Simulation summary

According to r2SCAN with semicore states, an O atom (bonded to 2 Ga and 2 Zn at 1.94 to 2.08 Å) in am-InGaZnO₄ (sample 6, generated by quenching, no defect introduced) (remark: such values missed their lab check; a learned potential made the glass) has a ¹⁷O NMR quadrupolar coupling parameter C_Q of -1.89 MHz.